First-principles data

When YCu3B2 (#191) is calculated with DFT-PBEsol, the volume is 11.7 Å3/atom.
We ran OFR2 on TaRu3 (#139) and found that its volume is 14.4 Å3/atom.
When SrLaVO4 (#63) is calculated with DFT (r2SCAN), the volume is 13.4 Å3/atom.
We ran hybrid DFT (HSE06) on SiGe3N4O2 (#1) (biaxial ε_∥ = +3%, (001) plane) and found that its volume is 13.9 Å3/atom.